- SrFe2ZrO6 (P4/mmm), at 12 GPa: PBEsol density of states within about 0.2 eV of the Fermi level 0.522 states/eV per atom, spin polarisation near the Fermi level -56.11 %, largest spin moment on one atom 1.438 μB
- WSnS₂Se₂ (P6̄m2, no. 187), lattice parameters set to WVS₂Se₂ values: PBE+D3(BJ) density of states within about 0.2 eV of the Fermi level 0.116 states/eV per atom